At the HSE06 level, Al on In's site next to Mg on In's site in bixbyite In2O3 [Ia-3] (charge 0, spin 1/2, on the In site with 6 O at a mean 2.18 Å and the In site with 6 O at a mean 2.19 Å, about C1 symmetry, nucleus: In with 6 O at 2.10 to 2.26 Å, 3.93 Å from the atom with the most spin) (remark: a lower, rearranged state exists; the isotropic part lacks core polarization) shows a principal ¹¹⁵In hyperfine value (smallest in size) of -30.4 MHz, a principal ¹¹⁵In hyperfine value (middle in size) of -30.9 MHz and a principal ¹¹⁵In hyperfine value (largest in size) of -31.4 MHz.